initially unpassivated tantalum (110) surface with chlorine adsorbed to an areal density of 6.5 atoms/nm², removal of one surface atom as TaCl5(g), lateral cell area of 0.92 nm²; r2SCAN+rVV10 (remark: not checked against measurements; an upper bound); minimum removal energy over the sites sampled, any ligands coming from the surface: 10.80 eV
bare ZrO2(001) (monoclinic, rearranged, 16.8 HF adsorbed per nm²), removal of one surface atom as H2O(g), lateral cell area of 1.07 nm²; r2SCAN+rVV10 (remark: not checked against measurements; a rebuilt layer, which a real surface needn't reach; an upper bound); minimum removal energy over the sites sampled, any ligands coming from the surface: 1.10 eV
initially bare Si-Co-Si-trilayer-terminated CoSi2(111) after adsorption of 16.4 O per nm², removal of one surface atom as SiO(g), lateral cell area of 1.10 nm²; RPBE//r2SCAN+rVV10 (remark: not checked against measurements; a rebuilt layer, which a real surface needn't reach; an upper bound; r2SCAN+rVV10's magnetism here may be an artefact; the slab may be too thin); minimum removal energy over the sites sampled, any ligands coming from the surface: 3.86 eV
NiSi(010) (Pnma, b < a and b < c) with 7.1 S atoms per nm² adsorbed on the clean surface, removal of one surface atom as SiS(g), lateral cell area of 1.13 nm²; RPBE//r2SCAN+rVV10 (remark: not checked against measurements; a rebuilt layer, which a real surface needn't reach; an upper bound; the starting surface has a lower form); minimum removal energy over the sites sampled, any ligands coming from the surface: 2.70 eV
Si(111) terminated with 1 ML F (one per top Si atom) and carrying an extra 10.4 F/nm², removal of one surface atom as SiF3(g), lateral cell area of 1.15 nm²; HSE06//r2SCAN+rVV10 (remark: not checked against measurements; a rebuilt layer, which a real surface needn't reach; an upper bound); minimum removal energy over the sites sampled, any ligands coming from the surface: 2.24 eV
Ge(111), with one Cl on each top Ge atom, after adsorbing 14.4 O per nm², removal of one surface atom as GeO(g), 1.25 nm² cell; HSE06//r2SCAN+rVV10 (remark: not checked against measurements; a rebuilt layer, which a real surface needn't reach; an upper bound); minimum removal energy over the sites sampled, any ligands coming from the surface: 5.01 eV
initially unpassivated molybdenum (100) surface with bromine adsorbed to an areal density of 7.6 atoms/nm², removal of one surface atom as MoBr4(g), lateral cell area of 0.79 nm²; r2SCAN+rVV10 (remark: not checked against measurements; an upper bound; r2SCAN+rVV10's magnetism here may be an artefact); minimum removal energy over the sites sampled, any ligands coming from the surface: 8.61 eV
hydroxylated, reconstructed SrO-terminated (001) surface of tetragonal SrTiO3, with OH bridging two Sr and lattice OH, after replacing 3.3 OH per nm² by Cl, removal of one surface atom as SrCl2(g), lateral cell area of 1.21 nm²; HSE06//r2SCAN+rVV10 (remark: not checked against measurements; an upper bound); minimum removal energy over the sites sampled, any ligands coming from the surface: 3.52 eV